r2SCAN with HSE06 band edges predicts that a Co dopant on an Y site in rhombohedral YOF (space group R-3m, no. 166) (remark: such peaks were too low in GaN; this method missed its lab check on levels) has an emission peak energy for radiative electron capture in charge state 0 of 2.45 eV.